Simulation summary

[rev-vdW-DF2//r²SCAN+rVV10] fluorinated monoclinic HfO₂(-111) surface at a F coverage of 18.3 nm⁻², reaction Hf(Me2amd)3* + F* → Hf vacancy + HfF(Me2amd)3(g) (Me2amd = N,N'-dimethylacetamidinate) at a top Hf atom (originally bonded to 6 F; already out on the surface, 6.3 Å from its lattice site), 1.31 nm² cell of a rebuilt version of the surface (remark: not checked against measurements; the surface has many rebuilt forms, and lower ones may exist; the surface is metastable, as it has a lower form): energy required for desorption of the etch product = 3.19 eV